Compound  Space group  Case  Method  Remark  Result
a-InGaZnO₄ (cooled at 270 K/ps) with interstitial O  -  at a site where it rests at charge 0 as a peroxide ion, with O bonded to Ga at 2.05 Å, and O bonded to Zn at 1.98 Å, In at 2.28 Å, In at 2.29 Å  DFT-r2SCAN  a learned potential made the glass; not checked against measurements, and a related check on crystals missed; one site in one model  (0/−2) level relative to the valence band maximum 0.39 eV
ordered Mg₀.₅Zn₀.₅O  No. 26  C_Zn defect, ordered phase of the alloy  r²SCAN with HSE06 band edges  a charge may not be stable; the host's gap may be too narrow  (+2/0) level relative to the valence band maximum 3.33 eV; (+2/0) level's depth below the conduction band minimum 0.53 eV
4H-SiC  -  Mg_Si-Ti_Si, hk configuration on Si sites, total magnetic moment 3 μ_B for q = +1 and 2 μ_B for q = 0  DD-r²SCAN  the spin is unsure; the pair isn't bound at some charges  (+1/0) level relative to the valence band maximum 0.32 eV; (+1/0) level's depth below the conduction band minimum 3.19 eV
interstitial Sc solute atom in organically modified silicate glass (SiCOH) with two methyl groups to every three Si  -  ensemble mean over amorphous models, lowest-energy site in each  DD-PBE0 on r²SCAN geometries  not checked against measurements; the glass is a bond-switching model  (+2/+1) level relative to the valence band maximum 4.88 eV; (+1/0) level relative to the valence band maximum 6.91 eV
ferroelectric LiNbO3  R3c  interstitial Ar  r²SCAN with HSE06 band edges  the carriers may be the host's own; a lower state may be missing; the host's gap is unsure; the carriers probably lie mostly on the host's atoms; the guest may have taken a host atom's site  (+2/0) level relative to the valence band maximum 1.88 eV; (+2/0) level's depth below the conduction band minimum 3.15 eV
HfO₂  No. 137  Ir_Hf defect  r²SCAN with HSE06 band edges  spin-orbit coupling matters here, and is left out; less sure for a partly filled d or f shell; the host's gap may be too narrow  (−1/−3) level relative to the valence band maximum 3.56 eV; (−1/−3) level's depth below the conduction band minimum 2.81 eV
2H-MoSe2  P63/mmc  I on Se's site  G0W0 from r²SCAN + r²SCAN+rVV10 relaxation energies  not converged with the cell's size; not checked against measurements  (+1/0) level relative to the valence band maximum 1.01 eV
interstitial Co in amorphous As₂Se₃  -  ensemble mean over amorphous models, lowest-energy site in each  DD-PBE0 on r²SCAN geometries  not checked against measurements; a learned potential made the glass; the guest binds to a flaw of the glass in some cells; charge or spin leaves the guest in some cells; an electronic state is unsure  (+3/+2) level relative to the valence band maximum 0.06 eV
Ge  -  Nb_Ge defect  DFT-HSE06  an unsure finite-size correction; spin-orbit coupling matters here, and is left out; less sure for a partly filled d or f shell; this method missed its lab check  (0/−1) level relative to the valence band maximum 0.17 eV; (0/−1) level's depth below the conduction band minimum 0.59 eV
CdTe  -  Ge_Te defect  DD-RSH-CAM  spin-orbit coupling matters here, and is left out; a charge may not be stable  (+4/+2) level relative to the valence band maximum 0.22 eV; (+4/+2) level's depth below the conduction band minimum 1.75 eV
HfSiO₄  No. 141  Bi_Si defect  DFT-HSE06  spin-orbit coupling matters here, and is left out; an unsure finite-size correction; a charge may not be stable; the carriers may be the host's own; the host's gap may be too narrow; this method missed its lab check  (−4/−5) level relative to the valence band maximum 6.67 eV; (−4/−5) level's depth below the conduction band minimum 0.58 eV
alpha-quartz SiO2  P3221  Zr on Si's site next to Zr on Si's site, in its lowest form at each charge  DD-r²SCAN  the pair may not be bound; not checked against measurements  (+1/0) level relative to the valence band maximum 2.62 eV
(Y_MoV_Te) pair in suspended monolayer 2H-MoTe₂  -  -  rev-vdW-DF2  its spin or shape changed in this method; such values missed their lab check  (−1/−2) level relative to the valence band maximum 1.17 eV; (−1/−2) level's depth below the conduction band minimum -0.06 eV; vacuum-referenced (-1/-2) charge transition level -3.91 eV
Si  -  Au_Si-Sn_Si, energetically preferred configuration in each charge state  DD-r²SCAN  the spin is unsure  (0/−1) level relative to the valence band maximum 0.77 eV; pressure coefficient of the (0/-1) charge transition level with respect to the valence band edge -2 meV/GPa; pressure coefficient of the energy separation from the (0/-1) level up to the CBM -15 meV/GPa
cubic Sc₂O₃  -  Tiᵢ defect  G0W0 from r²SCAN + r²SCAN relaxation energies  a lower state may be missing; less sure for a partly filled d or f shell; an unsure finite-size correction; the host's gap may be too narrow; not converged with the cell's size; not checked against measurements  (+4/+3) level relative to the valence band maximum 2.70 eV
β-Ga2O3  C2/m  Se on O's site, on the O site with 3 Ga neighbours at a mean 1.91 Å, net spin 1 μB at charge +1 and 0 μB at charge 0  HISS  one charge is never the lowest (negative U); this method missed its lab check  (+1/0) level relative to the valence band maximum 1.99 eV; (+1/0) level's depth below the conduction band minimum 3.40 eV
Al4Sb3As  P-43m  Sn on Sb's site, an ordered alloy  DD-RSH-CAM  spin-orbit coupling matters here, and is left out; not converged with the cell's size; a charge may not be stable; this method missed its lab check  (+1/0) level relative to the valence band maximum 0.09 eV; (+1/0) level's depth below the conduction band minimum 1.38 eV
GaP  -  Ce_Ga defect  DFT-HSE06  less sure for a partly filled d or f shell; not checked against measurements  (+1/0) level relative to the valence band maximum 0.29 eV; (+1/0) level's depth below the conduction band minimum 1.97 eV
Se_S in free-standing puckered monolayer GeS  -  -  r²SCAN+rVV10  the carrier is lower when delocalised; an unsure charge correction; such values missed their lab check  (+2/+1) level relative to the valence band maximum -0.82 eV; (+2/+1) level's depth below the conduction band minimum 2.80 eV; vacuum-referenced (+2/+1) charge transition level -6.16 eV
Mg substitutional at the S site of freestanding single-layer 2H-WS₂  -  -  dielectric-dependent range-separated hybrid r²SCAN  such values missed their lab check  (0/−1) level relative to the valence band maximum 2.29 eV; (0/−1) level's depth below the conduction band minimum 0.63 eV; vacuum-referenced (0/-1) charge transition level -4.14 eV
Si2CN4  Aea2  H on N's site, on the 8b site with 1 C neighbours at a mean 1.21 Å  DFT-HSE06  a charge may not be stable; the carriers may be the host's own; the host's gap may be too narrow  (−2/−3) level relative to the valence band maximum 5.64 eV; (−2/−3) level's depth below the conduction band minimum 0.14 eV
ordered Mg₀.₁₂₅Zn₀.₈₇₅Se  No. 216  Hf_Zn defect, alloy with ordered site occupancy, 4b crystallographic site with 4 adjacent selenium atoms, 2.47 Å away on average  r²SCAN with HSE06 band edges + a polaron self-interaction correction  a lower state may be missing; spin-orbit coupling matters here, and is left out; less sure for a partly filled d or f shell; the host's gap may be too narrow  (+2/+1) level relative to the valence band maximum 1.69 eV; (+2/+1) level's depth below the conduction band minimum 0.80 eV
Pb₂ZrTiO₆  No. 160  Ptᵢ defect  DFT-HSE06  a lower state may be missing; spin-orbit coupling matters here, and is left out; less sure for a partly filled d or f shell; a charge may not be stable; the host's gap is unsure; this method missed its lab check  (+4/+3) level relative to the valence band maximum 1.11 eV; (+4/+3) level's depth below the conduction band minimum 2.81 eV; (+3/+2) level relative to the valence band maximum 1.14 eV; (+3/+2) level's depth below the conduction band minimum 2.78 eV
ordered Ga₀.₁₂₅Al₀.₈₇₅N  No. 8  Ce_Al defect, alloy with ordered site occupancy, 4b crystallographic site with 4 adjacent nitrogen atoms, 1.89 Å away on average  DD-RSH-CAM  less sure for a partly filled d or f shell; not checked against measurements  (+1/0) level relative to the valence band maximum 3.22 eV; (+1/0) level's depth below the conduction band minimum 2.77 eV